{"compound": "Ag2TeSe4", "space_group": "Pbam", "system": "Nb_{Te}, site fraction 1/4", "method": "GGA-PBEsol", "substitutional energy [eV]": -2.2}
{"compound": "NaLaTl2I6", "space_group": "R3", "system": "Zn_{Na}, site fraction 1/4", "method": "GGA-PBEsol", "substitutional energy [eV]": 2.9}
{"compound": "AgHg2InTe4", "space_group": "I-42m", "system": "Cd_{Hg}, site fraction 1/8", "method": "mBEEF", "remark": "doubtful: it includes the strain energy of another functional's geometry", "substitutional energy [eV]": -0.6}
{"compound": "BaAg2SiSe2Te2", "space_group": "C2", "system": "Cl_{Se}, site fraction 1/8", "method": "SCAN+rVV10", "remark": "doubtful: it includes the strain energy of another functional's geometry", "substitutional energy [eV]": 0.4}
{"compound": "MgScGa6", "space_group": "P4/mmm", "system": "Pb substituting for Ga (site 1 of 2), 1 in 24", "method": "PET-MAD-S 1.6 (machine-learned potential)", "substitutional energy [eV]": 0.6}
{"compound": "ScAsS3", "space_group": "Pnma", "system": "Bi_{As}, site fraction 1/8", "method": "r2SCAN+D3(BJ)", "substitutional energy [eV]": -0.9}
{"compound": "Bi2Te3-type In2Te3", "space_group": "R-3m", "system": "Sc substituting for In, 1 in 14", "method": "SevenNet-0 (machine-learned potential)", "remark": "doubtful: it includes the strain energy of another functional's geometry", "substitutional energy [eV]": -2.4}
{"compound": "AgNO3", "space_group": "P21212", "system": "Pb_{Ag}, site fraction 1/8", "method": "GGA-PBEsol", "substitutional energy [eV]": -0.7}
{"compound": "NiAs-type AlP", "space_group": "P63/mmc", "system": "Te_{P}, site fraction 1/18", "method": "DFT-LDA", "remark": "doubtful: it includes the strain energy of another functional's geometry", "substitutional energy [eV]": 0.5}
{"compound": "Sc6Se2S3", "space_group": "C2/m", "system": "P substituting for S (site 2 of 2), 1 in 9", "method": "SevenNet-l3i5 (machine-learned potential)", "substitutional energy [eV]": 0.5}
{"compound": "KTlTe2", "space_group": "I4/mcm", "system": "As_{Te}, site fraction 1/16", "method": "PBEsol+D3(BJ)", "remark": "doubtful: it includes the strain energy of another functional's geometry", "substitutional energy [eV]": 1.5}
{"compound": "Pt2Al3", "space_group": "P-3m1", "system": "Ta_{Al} (6-fold site), site fraction 1/18", "method": "AM05", "remark": "doubtful: it includes the strain energy of another functional's geometry", "substitutional energy [eV]": 2.3}